Calculated properties

formula & symmetry & case & theory & remark & result \\
\hline
O/Cu(100) with 7.9 O atoms nm⁻² adsorbed on the originally clean surface & - & 1.01 nm² cell & r²SCAN+rVV10 & this method missed its lab check on level shifts & electron work function 5.37 eV; shift in work function (ΔΦ) caused by the surface modification 0.77 eV \\
Os & P63/mmc & free-standing 1.1 nm thick (11-20) film, 8 atomic layers & PBEsol on rescaled r²SCAN geometries & this method missed its lab check on elements' work functions; the relaxation wasn't fully converged & Φ 4.86 eV \\
initially bare Al(111), after adsorbing 29.0 O per nm² & - & 0.83 nm² cell & rev-vdW-DF2//r²SCAN+rVV10 & a rebuilt layer, which a real surface needn't reach; r2SCAN+rVV10 missed its lab check on level shifts & electron work function 3.09 eV; shift in work function (ΔΦ) caused by the surface modification -1.15 eV \\
Ir(211) slab with a CH$_{2}$CHCH$_{2}$ adsorbate layer & - & 1.09 nm² cell & rev-vdW-DF2 & a forced packing, past saturation & φ (coverage 6.4 nm⁻²) 4.30 eV; q$_{Bader}$ per adsorbate (average, 6.4 nm⁻²) -0.21 e; φ (coverage 7.3 nm⁻²) 4.35 eV; q$_{Bader}$ per adsorbate (average, 7.3 nm⁻²) -0.14 e \\
an adlayer of Cp on Al-terminated γ-TiAl(110) & - & 1.83 nm² cell & rev-vdW-DF2 & the surface itself rearranges; at best metastable in rev-vdW-DF2; a forced packing, past saturation & φ (coverage 5.5 nm⁻²) 4.43 eV; q$_{Bader}$ per adsorbate (average, 5.5 nm⁻²) -1.14 e \\
Mn adatom on a free-standing 1H-NbS$_{2}$ monolayer with a V_S2 column vacancy (top and bottom S of the same column missing) & - & where it lands, in a periodic sheet of 46 atoms & rev-vdW-DF2 & - & E$_{vac}$ − E$_{F}$ on the atom's side 5.76 eV \\
cobalt silicide CoSi$_{2}$ & Fm-3m, #225 & free-standing 3.07 nm thick (111) film, 30 atomic layers, both faces Si-terminated and cut 0.77 Å above the next Co layer, with 8.2 N atoms/nm² adsorbed in an ordered layer on the top face & r²SCAN & this method missed its lab check on elements' work functions; the adsorbed layer is unstable against desorbing as molecules & (Φ$_{top}$ + Φ$_{bottom}$)/2 5.39 eV \\
adlayer of TaCp on Al-terminated Al3Ta(110) & - & 1.4 nm² cell & rev-vdW-DF2 & - & φ (coverage 0.7 nm⁻²) 3.87 eV; q$_{Bader}$ per adsorbate (average, 0.7 nm⁻²) -0.41 e; φ (coverage 1.4 nm⁻²) 3.67 eV; q$_{Bader}$ per adsorbate (average, 1.4 nm⁻²) -0.16 e; φ (coverage 2.9 nm⁻²) 3.61 eV; q$_{Bader}$ per adsorbate (average, 2.9 nm⁻²) -0.24 e \\
atomic Br adlayer on Al/Sc-terminated Al$_{3}$Sc(111) & - & 1.16 nm² cell & rev-vdW-DF2 & - & φ (coverage 0.9 nm⁻²) 4.50 eV; q$_{Bader}$ per adsorbate (average, 0.9 nm⁻²) -0.73 e; φ (coverage 1.7 nm⁻²) 4.54 eV; q$_{Bader}$ per adsorbate (average, 1.7 nm⁻²) -0.74 e; φ (coverage 3.4 nm⁻²) 4.73 eV; q$_{Bader}$ per adsorbate (average, 3.4 nm⁻²) -0.73 e \\
N/Ti-terminated TiN(100) with additional N adatoms on top & - & 1.07 nm² cell & rev-vdW-DF2 & the surface itself rearranges & φ (coverage 3.7 nm⁻²) 4.55 eV; q$_{Bader}$ per adsorbate (average, 3.7 nm⁻²) -0.88 e; φ (coverage 5.6 nm⁻²) 5.01 eV; q$_{Bader}$ per adsorbate (average, 5.6 nm⁻²) -0.81 e; φ (coverage 7.5 nm⁻²) 5.43 eV; q$_{Bader}$ per adsorbate (average, 7.5 nm⁻²) -0.78 e \\
an adlayer of NH on Si/Ti-terminated C54-TiSi2(131) (axes a < b < c) & - & 1.11 nm² cell & rev-vdW-DF2 & the surface itself rearranges & φ (coverage 10.9 nm⁻²) 2.83 eV; q$_{Bader}$ per adsorbate (average, 10.9 nm⁻²) -1.44 e; φ (coverage 12.7 nm⁻²) 2.93 eV; q$_{Bader}$ per adsorbate (average, 12.7 nm⁻²) -1.43 e; φ (coverage 14.5 nm⁻²) 2.89 eV; q$_{Bader}$ per adsorbate (average, 14.5 nm⁻²) -1.45 e \\
C$_{6}$H$_{6}$-covered Mo/N-terminated β-Mo$_{2}$N(001) surface & - & 1.62 nm² cell & rev-vdW-DF2 & - & φ (coverage 0.6 nm⁻²) 3.94 eV; q$_{Bader}$ per adsorbate (average, 0.6 nm⁻²) -0.85 e; φ (coverage 1.2 nm⁻²) 3.83 eV; q$_{Bader}$ per adsorbate (average, 1.2 nm⁻²) -0.87 e; φ (coverage 1.9 nm⁻²) 3.79 eV; q$_{Bader}$ per adsorbate (average, 1.9 nm⁻²) -0.89 e \\
pseudomorphic Mo overlayer on Ir(110) & - & 2 monolayers & r²SCAN+rVV10 & - & electron work function 3.87 eV; d$_{min}$ between first-ML atoms and substrate Ir 2.66 Å; q$_{Bader}$ per atom (first layer) 0.55 e; absolute value of the Hirshfeld-projected spin moment per atom, top layer 0.00 μB; surface d-band center vs. E$_{F}$, top layer -0.05 eV \\
an adlayer of CHC on Ni(111) & - & 0.85 nm² cell & rev-vdW-DF2 & the surface itself rearranges & φ (coverage 8.3 nm⁻²) 3.91 eV; q$_{Bader}$ per adsorbate (average, 8.3 nm⁻²) -0.59 e; φ (coverage 9.4 nm⁻²) 3.77 eV; q$_{Bader}$ per adsorbate (average, 9.4 nm⁻²) -0.53 e \\
Si-terminated Mo$_{5}$Si$_{3}$(110) with an adlayer of N atoms & - & 1.01 nm² cell & rev-vdW-DF2 & - & φ (coverage 1.0 nm⁻²) 4.98 eV; q$_{Bader}$ per adsorbate (average, 1.0 nm⁻²) -1.52 e \\
tantalum nitride TaN & P-6m2, #187 & free-standing 1.78 nm thick (10-10) film, 14 atomic layers, unlike faces with the top one Ta-terminated & r²SCAN & this method missed its lab check on elements' work functions & (Φ$_{top}$ + Φ$_{bottom}$)/2 5.50 eV \\
pseudomorphic Re overlayer on Ir(111) & - & 1 monolayer & r²SCAN+rVV10 & - & electron work function 5.62 eV; d$_{min}$ between first-ML atoms and substrate Ir 2.62 Å; q$_{Bader}$ per atom (first layer) 0.21 e; absolute value of the Hirshfeld-projected spin moment per atom, top layer 0.00 μB; surface d-band center vs. E$_{F}$, top layer -1.09 eV \\
Ru & P6$_{3}$/mmc, #194 & free-standing 0.64 nm thick (0001) film, 3 atomic layers, with 7.9 H atoms/nm² adsorbed in an ordered layer on the top face & PBEsol on rescaled r²SCAN geometries & this method missed its lab check on elements' work functions & (Φ$_{top}$ + Φ$_{bottom}$)/2 5.14 eV \\
layer of C adatoms on the Si-terminated (112) surface of tetragonal WSi$_{2}$ & - & 1.24 nm² cell & rev-vdW-DF2 & the surface itself rearranges & φ (coverage 2.4 nm⁻²) 4.67 eV; q$_{Bader}$ per adsorbate (average, 2.4 nm⁻²) -2.10 e; φ (coverage 8.0 nm⁻²) 4.63 eV; q$_{Bader}$ per adsorbate (average, 8.0 nm⁻²) -2.20 e; φ (coverage 8.8 nm⁻²) 4.72 eV; q$_{Bader}$ per adsorbate (average, 8.8 nm⁻²) -2.20 e \\
pseudomorphic Ti overlayer on Hf(0001) & - & 2 monolayers & r²SCAN+rVV10 & the slab's magnetism may be an artefact & electron work function 3.84 eV; d$_{min}$ between first-ML atoms and substrate Hf 3.03 Å; absolute value of the Hirshfeld-projected spin moment per atom, top layer 1.36 μB; surface d-band center vs. E$_{F}$, top layer 1.04 eV \\
Ta & Im-3m & free-standing 1.17 nm thick (110) film, 5 atomic layers, with 6.5 N atoms/nm² adsorbed in an ordered layer on the top face & PBEsol on rescaled r²SCAN geometries & this method missed its lab check on elements' work functions & (Φ$_{top}$ + Φ$_{bottom}$)/2 4.76 eV \\
pseudomorphic Nb on Os(0001) & - & 3 monolayers & r²SCAN+rVV10 & - & electron work function 5.20 eV; d$_{min}$ between first-ML atoms and substrate Os 2.86 Å; q$_{Bader}$ per atom (first layer) 0.37 e; absolute value of the Hirshfeld-projected spin moment per atom, top layer 0.00 μB; surface d-band center vs. E$_{F}$, top layer 0.86 eV \\
Nb & Im-3m, #229 & free-standing 0.23 nm thick (110) film, 1 atomic layer & PBEsol on rescaled r²SCAN geometries & this method missed its lab check on elements' work functions & Φ 4.74 eV \\
pseudomorphic Hf on monolayer MoS2 & - & 3 monolayers & r²SCAN+rVV10 & - & electron work function 4.44 eV; d$_{min}$ between first-ML atoms and substrate S 2.53 Å; absolute value of the Hirshfeld-projected spin moment per atom, top layer 0.70 μB; surface d-band center vs. E$_{F}$, top layer 1.77 eV \\
adlayer of NiCp on Si-terminated NiSi2(111) & - & 1.15 nm² cell & rev-vdW-DF2 & - & φ (coverage 0.9 nm⁻²) 4.32 eV; q$_{Bader}$ per adsorbate (average, 0.9 nm⁻²) -0.64 e; φ (coverage 1.7 nm⁻²) 4.12 eV; q$_{Bader}$ per adsorbate (average, 1.7 nm⁻²) -0.68 e; φ (coverage 2.6 nm⁻²) 4.07 eV; q$_{Bader}$ per adsorbate (average, 2.6 nm⁻²) -0.70 e \\
individual Zr atom on a free-standing 1H-TaS$_{2}$ membrane with a single-atom Ta vacancy & - & where it lands, in a periodic sheet of 47 atoms & rev-vdW-DF2 & - & E$_{vac}$ − E$_{F}$ on the atom's side 5.01 eV \\
initially bare Rh(111), after adsorbing 12.1 H per nm² & - & 0.75 nm² cell & rev-vdW-DF2//r²SCAN+rVV10 & its electronic state is in doubt; r2SCAN+rVV10 missed its lab check on level shifts; r2SCAN+rVV10's magnetism here may be an artefact & electron work function 5.42 eV; shift in work function (ΔΦ) caused by the surface modification -0.02 eV \\
CO on NiSi(111) with mixed Ni/Si termination & - & 1.16 nm² cell & rev-vdW-DF2 & - & φ (coverage 6.9 nm⁻²) 5.55 eV; q$_{Bader}$ per adsorbate (average, 6.9 nm⁻²) -0.87 e; φ (coverage 8.6 nm⁻²) 5.61 eV; q$_{Bader}$ per adsorbate (average, 8.6 nm⁻²) -0.75 e; φ (coverage 10.4 nm⁻²) 5.92 eV; q$_{Bader}$ per adsorbate (average, 10.4 nm⁻²) -0.51 e \\
atomic aluminum overlayer on the molybdenum (111) surface & - & 1.2 nm² cell & rev-vdW-DF2 & - & φ (coverage 0.8 nm⁻²) 4.33 eV; q$_{Bader}$ per adsorbate (average, 0.8 nm⁻²) 0.37 e; φ (coverage 5.8 nm⁻²) 4.72 eV; q$_{Bader}$ per adsorbate (average, 5.8 nm⁻²) 0.48 e; φ (coverage 6.7 nm⁻²) 4.64 eV; q$_{Bader}$ per adsorbate (average, 6.7 nm⁻²) 0.44 e \\
pseudomorphic Co on Ta(110) & - & 1 monolayer & r²SCAN+rVV10 & - & electron work function 3.82 eV; d$_{min}$ between first-ML atoms and substrate Ta 2.51 Å; q$_{Bader}$ per atom (first layer) -0.35 e; absolute value of the Hirshfeld-projected spin moment per atom, top layer 1.73 μB; surface d-band center vs. E$_{F}$, top layer -1.60 eV \\
initially clean NiAl(110) after adsorption of 4.3 Cl atoms per nm² & - & 0.92 nm² cell & RPBE//r²SCAN+rVV10 & r2SCAN+rVV10 missed its lab check on level shifts & electron work function 4.70 eV; shift in work function (ΔΦ) caused by the surface modification 0.08 eV \\
W(110) slab with a SiF adsorbate layer & - & 1.14 nm² cell & rev-vdW-DF2 & - & φ (coverage 7.9 nm⁻²) 6.26 eV; q$_{Bader}$ per adsorbate (average, 7.9 nm⁻²) -0.14 e; φ (coverage 8.8 nm⁻²) 6.23 eV; q$_{Bader}$ per adsorbate (average, 8.8 nm⁻²) -0.12 e; φ (coverage 10.5 nm⁻²) 6.32 eV; q$_{Bader}$ per adsorbate (average, 10.5 nm⁻²) -0.08 e \\